An ordered monolayer of the phosphonic acid C6H6F9O3P (R-PO(OH)2 → RPO3H* + ½ H2, R = 1H,1H,2H,2H-perfluorohexyl) on bare Cu(111) (3.04 molecules per nm², 1 per cell) was studied in BEEF-vdW on rev-vdW-DF2 geometries (remark: this kind of calculation missed its lab check; such changes were mostly too negative), where its change in work function on coating equals 0.54 eV.